Simulation summary

Compound & Case & Theory & Remark & Ferroelectric switching energy barrier [meV per formula unit] \\
\hline
w-Al0.83Sc0.17N:Lu with Lu at 16.7% of cation sites & zero external stress, single Al32Sc8Lu8N48 SQS cell, lowest-lying free (unconstrained) switching path found, 48-f.u. cell & DFT (PBEsol) & not checked against measurements & 57.5 \\